First-principles data

Q: What does LAK + Landauer transport give for the D513 Ni2Al3(11-20) / 7.4 Cl atoms per nm² / D513 Ni2Al3(11-20) junction (from bottom to top, no twist between close-packed directions) (remark: the same calculation in r2SCAN missed its lab check on sharp joins of pure metals; an idealized interface; a lower structure may exist)?
A: The specific resistance is 4.33 fΩ m², the mean electron reflection probability is 70.4 % and the Landauer conductance per area is 0.1626 ×10¹⁵ S/m².

Task: estimate the r2SCAN + Landauer transport result for the fcc Cu(001) / 7 N atoms per nm² / fcc Cu(001) junction (listed from the bottom up, close-packed rows parallel) (remark: this method missed its lab check on sharp joins of pure metals; an idealized interface).
Answer: specific resistance 1.15 fΩ m², mean electron reflection probability 56.1 % and Landauer conductance per area 0.4880 ×10¹⁵ S/m²

Q: What does r2SCAN + Landauer transport give for the bcc Nb(110) / fcc Cu(111) junction (listed from the bottom up, matched at 10:14 surface cells, strained by up to 1.6%, each crystal's close-packed rows turned from the last one's by 9°) (remark: this method missed its lab check; an idealized interface)?
A: The specific resistance is 0.722 fΩ m², the mean electron reflection probability (incident from the lower Nb) is 62.7 %, the mean electron reflection probability (incident from the upper Cu) is 37.8 % and the Landauer conductance per area is 0.6954 ×10¹⁵ S/m².

Q: What does PBEsol + Landauer transport give for the Σ5 (310)[001] symmetric tilt grain boundary in bcc V (remark: the same calculation in r2SCAN missed its lab check; its magnetic state is unsure)?
A: The specific resistance is 0.522 fΩ m², the mean electron reflection probability is 53.6 % and the Landauer conductance per area is 1.027 ×10¹⁵ S/m².